Computed values

Rh substituting for Al in A15 Nb3Al (Pm-3n) (1 in 8) was studied in DFT-HSE06, where its density of electronic states g(E) within roughly 0.4 eV on either side of the Fermi level equals 0.875 states/eV per atom.
A Pb-on-Pd substitution (PbPd) in tetragonal GeNiPd (P4/nmm) (1 out of 8) was studied in MS-B86bl, where its density of electronic states g(E) within roughly 0.4 eV on either side of the Fermi level equals 0.402 states/eV per atom.
tetragonal ordered WGe₀.₈Si₁.₂ (I4mm) was studied in DFT-r2SCAN, where its density of electronic states g(E) within roughly 0.4 eV on either side of the Fermi level equals 0.148 states/eV per atom, its modulus of rigidity (Hill average) equals 185.8 GPa, its polycrystalline Young's modulus (Hill) equals 432.7 GPa, its elastic stiffness c11 equals 409.8 GPa, its elastic stiffness c12 equals 118.2 GPa and its elastic stiffness c13 equals 95.00 GPa.
Within DFT-PBEsol, a Mo-on-Ir substitution (MoIr) in cubic Ir₃Nb (Pm3̄m) (1 out of 24) is found to have a density of electronic states g(E) within roughly 0.4 eV on either side of the Fermi level of 0.482 states/eV per atom.